First-principles data

Ag [Fm-3m], free-standing 0.55 nm diameter [110] nanowire, 4 atoms per repeat by r2SCAN (remark: not checked against measurements) -> energy per atom relative to the bulk crystal at 0 K 0.836 eV atom⁻¹, excess energy per unit nominal surface area at 0 K 1.07 J/m2
gaseous SnCl2(PMe3)⁻, doublet, anion of: dichloro(trimethylphosphine)tin by ωB97X-D3(BJ) -> shortest central atom–ligand distance d(Sn–Cl) 2.684 Å, longest Sn–Cl distance from the central atom to a ligand 2.897 Å, Sn-P internuclear distance 2.618 Å, Cl–Sn–Cl angle 155 °, smallest Cl–Sn–P bond angle 72 °, widest angle at tin between Sn–Cl and Sn–P bonds 83 °